DFT results

Ta3V7Si6 [P-62m] by DFT-r2SCAN => ΔH_f -0.63 eV atom⁻¹
tetragonal WBe8Sn3Si4As16 [I-4] by DFT-r2SCAN => ΔH_f -0.18 eV atom⁻¹
Ag2InBS4 [I-4] by r2SCAN+rVV10 => ΔH_f -0.45 eV atom⁻¹
orthorhombic Ga2AlN3 [Cmc2_1] by r2SCAN+rVV10 => ΔH_f -1.02 eV atom⁻¹
hexagonal TaMnSi [P-62m] by DFT-r2SCAN => ΔH_f -0.56 eV atom⁻¹
monoclinic Ba7TiO2(O2)7 [Cm] by DFT-PBEsol => ΔH_f -2.03 eV atom⁻¹
Cu2BeGeTe4 [I-42m] by DFT-HSE06 => ΔH_f -0.25 eV atom⁻¹
triclinic Tl3GeTe3 [P-1] by r2SCAN+rVV10 => ΔH_f -0.28 eV atom⁻¹
tetragonal MgCd3Te4 [P-4m2] by r2SCAN+rVV10 => ΔH_f -0.64 eV atom⁻¹
HgBiAs [P3m1] by DFT-r2SCAN => ΔH_f 0.05 eV atom⁻¹
tetragonal ZnAl2Te4 [I-4] by HSE06+D3 => ΔH_f -0.53 eV atom⁻¹
monoclinic Ho4Ni4Ga16H [Cm], no spin by DFT-r2SCAN => ΔH_f -0.52 eV atom⁻¹
triclinic Ba8Sr7WO4(O2)14 [P1] by DFT-r2SCAN => ΔH_f -2.06 eV atom⁻¹
LiCr2B6 [P6/mmm] by DFT-PBEsol => ΔH_f -0.36 eV atom⁻¹
triclinic Hf3ZrO8 [P-1] by DFT-r2SCAN => ΔH_f -3.82 eV atom⁻¹
CePdIn4 [Cmcm] by r2SCAN+rVV10 => ΔH_f -0.59 eV atom⁻¹
SrTi2O5 [Cmcm] by DFT-r2SCAN => ΔH_f -3.34 eV atom⁻¹
cubic Cd8Te7S [F-43m] by r2SCAN+rVV10 => ΔH_f -0.53 eV atom⁻¹
orthorhombic CaNb2O4 [Pbcm] by DFT-HSE06 => ΔH_f -2.77 eV atom⁻¹
In2MoO6 [P42/mnm] by r2SCAN+rVV10 => ΔH_f -1.95 eV atom⁻¹
Cd8Ga8AsP7S8 [P1] by r2SCANh => ΔH_f -0.65 eV atom⁻¹
rhombohedral WIr4 [R-3m] by DFT-r2SCAN => ΔH_f -0.04 eV atom⁻¹
cubic HoNiBi [F-43m] by DFT-r2SCAN => ΔH_f -0.77 eV atom⁻¹
tetragonal CaCr4C4 [I4/m] by r2SCAN+rVV10 => ΔH_f -0.09 eV atom⁻¹